Q: What does r2SCAN+D4 give for SbTeBr in Pnma?
A: The density is 5.48 g/cm³ and the energy above competing phases is 11 meV/atom.

Q: What does r2SCAN give for monoclinic Li₄Ge₂I₇Br in Pm, No. 6?
A: The density is 4.32 g/cm³, the energy above competing phases is 50 meV/atom and the cohesive energy is 2.66 eV/atom.

Task: estimate the r2SCAN result for orthorhombic Zn₂Ir₅GeB₂ in Pmc2₁, No. 26.
Answer: density 15.29 g/cm³, energy above competing phases 114 meV/atom, cohesive energy 5.68 eV/atom and states at Fermi level 0.33 per eV per atom

Q: What does r2SCAN give for MgZr2CN2 in P-3m1?
A: The density is 5.67 g/cm³, the energy above competing phases is 51 meV/atom, the cohesive energy is 6.41 eV/atom and the states at Fermi level is 0.05 per eV per atom.

Q: What does r2SCAN give for cubic Sn₂Na₂O₃ in I2₁3, No. 199?
A: The density is 4.76 g/cm³, the energy above competing phases is 131 meV/atom and the cohesive energy is 3.97 eV/atom.

Task: estimate the r2SCAN result for monoclinic ZrPbTl₂S₄ in C2/c, No. 15.
Answer: density 6.68 g/cm³, energy above competing phases -8 meV/atom and cohesive energy 4.12 eV/atom

Task: estimate the r2SCAN+rVV10 result for monoclinic silicon dioxide in P2₁, No. 4.
Answer: density 2.10 g/cm³, energy above competing phases 29 meV/atom and cohesive energy 6.53 eV/atom
In experiments on SiO2 (amorphous, fused quartz glass), the density is 2.2 g/cm³ (293 K). In experiments on SiO2 (phase not stated), the cohesive energy is 445.8 kcal/mol (atomization energy per formula unit).

Q: What does r2SCAN give for cubic InPdLi₂ in F4̄3m, No. 216?
A: The density is 6.08 g/cm³, the energy above competing phases is -36 meV/atom, the cohesive energy is 2.93 eV/atom and the states at Fermi level is 0.35 per eV per atom.

Q: What does r2SCAN give for tetragonal HfGeS in P4/nmm, No. 129?
A: The density is 9.02 g/cm³, the energy above competing phases is -42 meV/atom, the cohesive energy is 5.58 eV/atom and the states at Fermi level is 0.13 per eV per atom.
Measurements on it find a density of 9.09 g/cm³ (tetragonal, X-ray density).

Q: What does r2SCAN+rVV10 give for rhombohedral CdRb₄P₂ in R3̄m, No. 166?
A: The density is 3.09 g/cm³, the energy above competing phases is -63 meV/atom and the cohesive energy is 2.11 eV/atom.

Task: estimate the r2SCAN+rVV10 result for trigonal HgCsBrCl₂ in P3₂21, No. 154.
Answer: density 4.93 g/cm³, energy above competing phases 8 meV/atom and cohesive energy 2.51 eV/atom

Q: What does r2SCAN give for orthorhombic Ga₂CaBr₅Cl in P2₁2₁2₁, No. 19?
A: The density is 3.61 g/cm³, the energy above competing phases is 14 meV/atom and the cohesive energy is 3.16 eV/atom.